1. cubic perovskite LaCuO3, at 4 GPa: r²SCAN cell length a 3.815 Å, density 7.488 g cm⁻³, average nearest-neighbor distance 2.066 Å, d_min(Cu–first shell) 1.908 Å, maximum distance from Cu to its first-shell neighbors 1.908 Å, ΔV/V -1.965 %
2. triclinic CF5NS2 (P-1), -1% biaxial strain in the (100) plane: HSE06+D3 calculated band-gap energy 4.76 eV